First-principles data

(10-17) zeta-phase Ta4C3 surface by r2SCAN -> workfunction 3.85 eV
(40-1) Fe3Rh4 surface (space group C2/m) by r2SCAN -> workfunction 4.79 eV
(110) Sr2Ta4H13 surface (space group F-43m) by r2SCAN -> workfunction 3.06 eV
(121) LaCoB4 surface (space group Pbam) by r2SCAN -> workfunction 3.30 eV